Simulation summary

Task: estimate the PBE0-D3(BJ)//ωB97X-D3(BJ) result for the F⁻ + HfF3(OH2)⁺ ion-pair channel of gas-phase HfF4(OH2) under electron impact (remark: not checked against measurements).
Answer: 0 K thermochemical threshold energy 9.75 eV

Q: What does HSE06 give for a Si atom (bonded to 1 Si at 2.37 Å and 3 Ge at 2.40 to 2.41 Å; 8.0 Å into the Si0.25Ge0.75 from the interface) in a stack of SiO2/relaxed Si0.25Ge0.75(001) (remark: one small model of the interface; the alloy is an ordered stand-in)?
A: The q_Si (IAO, ground state) is 0.06 e.

Q: What does r2SCAN give for an O atom (bonded to 1 In and 2 Ga; 3.49 Å from the defect) at an O vacancy holding one H (charge -1; as H on metal; the missing O was bonded to 1 In and 2 Zn; nearest metals Zn at 1.9 Å, In at 2.2 Å, Zn at 2.4 Å, Ga at 3.0 Å and Zn at 3.5 Å) in amorphous InGaZnO4 (remark: such values missed their lab check; a learned potential made the glass; metals trap two of the electrons, and in HSE06 such forms are almost never as stable as charge +1)?
A: The ¹⁷O C_Q is 3.63 MHz and the EFG asymmetry parameter η is 0.38.

Task: estimate the r²SCAN on r²SCAN+rVV10 geometries result for a surface Si atom (bonded to 3 Co and 3 Si, and to C of the adsorbate; 0.1 Å below the adsorbate-free surface's top heavy atom; one of 2 alike) beside intact adsorbed hexafluorobutadiene on uncovered (111) face of CoSi2 with a terminal silicon–cobalt–silicon trilayer (coverage 0.91 per nm²) (remark: at best metastable, as a reacted form is lower).
Answer: ground-state Bader charge of Si 0.94 e and net Bader charge of the core-ionized silicon atom, core-hole charge included -0.10 e

Task: estimate the r²SCAN+rVV10 with HSE06 band edges result for Mo-site Y (YMo) in 2H-molybdenum ditelluride (in the growth that favours it most, with chemical potentials relative to the elements of -4.07 eV for Y and -0.72 eV for Mo) (remark: not checked against measurements).
Answer: defect formation energy of the 0 charge state for EF at the valence band edge 2.62 eV, defect formation energy of the -1 charge state for EF at the valence band edge 3.09 eV, defect formation energy of the -2 charge state for EF at the valence band edge 3.88 eV, defect formation energy of the -3 charge state for EF at the valence band edge 4.96 eV and defect formation energy at mid-gap 2.49 eV

Q: What does rev-vdW-DF2//r²SCAN+rVV10 give for the etch step (*Si)2(*SiF)Si• + SF6(g) → (*Si)2(*SiF)SiF + SF5(g) (the dangling bond taking F from SF6) on F-terminated Si(100)-(2×1), one F per dimer atom (1.18 nm² cell) (remark: not checked against measurements; its electronic state is in doubt)?
A: The E(adsorbed products) − E(separated reactants) is -1.74 eV and the product desorption energy is 0.23 eV.

Task: estimate the r2SCAN result for a Ga atom (bonded to 4 O; 3.67 Å from the defect) at an O vacancy (charge 0; the missing O was bonded to 2 Ga and 1 Zn; nearest metals Ga at 1.6 Å, Ga at 1.7 Å, Zn at 1.8 Å, Ga at 3.7 Å and Zn at 3.9 Å) in non-crystalline In–Ga–Zn oxide with [In]:[Ga]:[Zn] = 1:3:2 (remark: such values missed their lab check; a learned potential made the glass).
Answer: gallium-71 quadrupolar coupling C_Q -18.6 MHz and EFG asymmetry parameter η 0.56

Q: What does optB88-vdW//r²SCAN+rVV10 give for bis(acetylacetonato)dicarbonylruthenium adsorbed on β-Si3N4(0001) with 6.0 OH and 6.0 NH per nm² (1.50 nm² cell) (remark: not checked against measurements; the slab has a lower form)?
A: The molecular adsorption energy, E(surface + molecule) − E(surface) − E(molecule) is -1.08 eV.